Calculated properties

Li<sub>7</sub>OF<sub>5</sub> (Cmcm) by r2SCAN meta-GGA -> electron density of states mass 1.0 m_e, effective density of conduction states at 300 K 2.6e+19 per cm³, distance to the next conduction band 0.00 eV, hole mass 1.7 m_e, hole density of states mass 9.6 m_e, effective density of valence states at 300 K 7.5e+20 per cm³
Ba2CeAlS5 (Cmc21) by r²SCAN+rVV10 -> electron density of states mass 0.64 m_e, effective density of conduction states at 300 K 1.3e+19 per cm³, distance to the next conduction band of its spin 0.26 eV, hole density of states mass 24 m_e, effective density of valence states at 300 K 3e+21 per cm³, distance to the next valence band of its spin 0.00 eV
SrFeCr<sub>2</sub>O<sub>8</sub> (C2/m) by r²SCAN+U -> electron density of states mass 4.1 m_e, effective density of conduction states at 300 K 2.1e+20 per cm³, distance to the next conduction band of its spin 0.13 eV, distance to the conduction bottom of the other spin 0.12 eV, hole mass 6.8 m_e, hole density of states mass 9.2 m_e
TiCl<sub>4</sub>·5H<sub>2</sub>O (C2/c) by r²SCAN+rVV10 -> electron density of states mass 5.6 m_e, effective density of conduction states at 300 K 3.4e+20 per cm³, distance to the next conduction band 0.00 eV, hole mass 11 m_e, hole density of states mass 13 m_e, effective density of valence states at 300 K 1.2e+21 per cm³
Cs2K3OsO6 (C2/m) by r2SCAN meta-GGA -> electron density of states mass 7.3 m_e, effective density of conduction states at 300 K 5e+20 per cm³, distance to the next conduction band of its spin 0.00 eV, hole mass 14 m_e, hole density of states mass 16 m_e, effective density of valence states at 300 K 1.6e+21 per cm³
CsLiIn2Br8 (R32) by r²SCAN+rVV10 -> electron density of states mass 0.49 m_e, effective density of conduction states at 300 K 8.6e+18 per cm³, distance to the next conduction band 0.45 eV, hole mass 2.7 m_e, hole density of states mass 3.1 m_e, effective density of valence states at 300 K 1.4e+20 per cm³
Sr<sub>4</sub>AlTaO<sub>8</sub> (Cmmm) by r2SCAN meta-GGA -> electron density of states mass 1.9 m_e, effective density of conduction states at 300 K 6.6e+19 per cm³, distance to the next conduction band 0.14 eV, hole mass 1.7 m_e, hole density of states mass 2.3 m_e, effective density of valence states at 300 K 9e+19 per cm³
Ca<sub>4</sub>CdF<sub>10</sub> (R-3m) by r2SCAN meta-GGA -> electron density of states mass 1.3 m_e, effective density of conduction states at 300 K 3.7e+19 per cm³, distance to the next conduction band 2.48 eV, hole mass 8.8 m_e, hole density of states mass 12 m_e, effective density of valence states at 300 K 1.1e+21 per cm³
MnTaNbO<sub>6</sub> (P4<sub>2</sub>nm) by r²SCAN+U -> electron density of states mass 2.2 m_e, effective density of conduction states at 300 K 8.4e+19 per cm³, distance to the next conduction band of its spin 0.05 eV, hole mass 4.1 m_e, hole density of states mass 3.2 m_e, effective density of valence states at 300 K 1.4e+20 per cm³
Cs<sub>2</sub>CaI<sub>3</sub>Br (Immm) by r²SCAN+rVV10 -> electron density of states mass 1.4 m_e, effective density of conduction states at 300 K 4.3e+19 per cm³, distance to the next conduction band 0.09 eV, hole mass 3.5 m_e, hole density of states mass 6.2 m_e, effective density of valence states at 300 K 3.9e+20 per cm³
RbCuZnSe2 (Cmme) by r²SCAN+rVV10 -> electron density of states mass 0.30 m_e, effective density of conduction states at 300 K 4.2e+18 per cm³, distance to the next conduction band 0.21 eV, hole mass 1.5 m_e, hole density of states mass 2.8 m_e, effective density of valence states at 300 K 1.2e+20 per cm³
trigonal Cs3EuSb2O6 (P-3m1) by r2SCAN meta-GGA -> electron density of states mass 5.3 m_e, effective density of conduction states at 300 K 3.1e+20 per cm³, distance to the next conduction band of its spin 2.83 eV, distance to the conduction bottom of the other spin 2.82 eV, hole mass 3.6 m_e, hole density of states mass 5.8 m_e